DFT results

compound & system & theory & remark & result \\
\hline
splitting of surface-bound Mo(N(CH3)2)4 into the adsorbates Mo(CH3NCH2)(N(CH3)2)3 and H on the (321) face of molybdenum carrying 5.4 preadsorbed aluminum atoms per nm² & periodic surface cell of 1.67 square nanometres & RPBE//rev-vdW-DF2 & the clean surface was searched harder than the layer & transition-state energy relative to that on the clean surface, both referenced to the gas phase 1.01 eV \\
gas-phase ligand exchange via proton transfer IrF6 + CH3C(O)OH → Ir(CH3C(O)O)F5 + HF & - & transition-state theory with Eckart tunneling on ωB97M-V//ωB97X-D3(BJ) & this method missed its lab check on rates; strong spin-orbit coupling is left out & log10 of the bimolecular rate constant in cm³/(molecule·s) at 100 °C (high-pressure limit) -27.6; log10 of the bimolecular rate constant in cm³/(molecule·s) at 200 °C (high-pressure limit) -24.4; log10 of the bimolecular rate constant in cm³/(molecule·s) at 300 °C (high-pressure limit) -22.3; log10 of the bimolecular rate constant in cm³/(molecule·s) at 400 °C (high-pressure limit) -20.8 \\